rhombohedral Cu2 Ge2 Li3 (R-3m) by r²SCAN → shortest Cu–Ge distance 2.45 Å, shortest Li–Cu distance 2.55 Å, closest Li–Li contact distance 2.60 Å
rhombohedral Br12 Fe1 La7 (R-3) by r2SCAN+rVV10 shifted to the HSE06 gap → computed absorption threshold measured from the band-gap energy 0.04 eV, direct optical absorption onset E_onset at 10 μm⁻¹ 0.77 eV, direct-transition absorption coefficient α(589 nm) 11 per μm, maximum theoretical PV efficiency for a 0.5-micrometer-thick absorber (direct absorption only) 19.3 %
hexagonal S4 Ta3 (P6_3/m) by r²SCAN → absorption cross section per particle volume (C_abs/V) for a small sphere immersed in water, 400 to 700 nm 14 μm²/μm³, absorption cross section per particle volume (C_abs/V) for a small sphere immersed in water, 700 to 1350 nm 3.2 μm²/μm³
tetragonal Hf2 In1 Zn2 (P4/mbm) by r²SCAN → ε″ (interband, 3 eV) 14, ε″ (interband, 5 eV) 11
trigonal Ni1 O6 Pb1 Pu1 (P-31c) by r2SCAN+U → formation enthalpy -1.8 eV atom⁻¹
monoclinic Cl2 I4 Nb1 Rb2 (C2/m) by r2SCAN+rVV10 → electron effective mass along an axis tilted 5 degrees from [10−1] 2.5 m_0, effective electron mass at 30° to the ab-plane normal 4.2 m_0, electron mass parallel to the b-axis 7.0 m_0
triclinic Cr2 Fe1 O6 Ti1 (P1) by r2SCAN+U → volume 10 Å3/atom
triclinic C11H7ClO3 (P-1) by r2SCAN+rVV10 → ΔE_hull 261 meV atom⁻¹, E_coh per atom 5.30 eV atom⁻¹, density ρ 1.67 g/cm³